GGA-PBE gives C3Si in P63mc a lowest zone-center optical phonon frequency (negative if imaginary) of 205.6 1/cm.